Computed values

HfRu2P2 in I4/mmm
functional: r2SCAN meta-GGA
density: 10.17 g/cm³
mean distance to the nearest neighbour: 2.403 Å
lattice constant a: 3.955 Å
lattice constant c: 9.244 Å
mean distance from the Hf site to its 16 nearest neighbours: 3.022 Å

monoclinic Ni6Ru3W2Mo in #12
functional: r2SCAN meta-GGA
density: 12.42 g/cm³
mean distance to the nearest neighbour: 2.563 Å
lattice constant a: 9.141 Å
lattice constant b: 5.138 Å
lattice constant c: 6.376 Å
β of the conventional cell: 92.19 °